Simulation summary

We ran r²SCAN on the (010) MnFe4Ga surface (space group P-1, No. 2) and found that its vacuum work function is 4.08 eV.
We ran r²SCAN on MnTiW4Se12 (space group P-6, No. 174) and found that its shear modulus is 22 GPa and its Young's modulus of elasticity is 55 GPa.
When Zr5Ge2Bi2 (space group Cmce) is calculated with r²SCAN, the lowest energy change on exchanging the positions of two dissimilar atoms is 1.20 eV.
We ran G₀W₀@r2SCAN on BaSrSi2N4 (space group Pbcm) and found that its computed G0W0 band gap is 4.55 eV.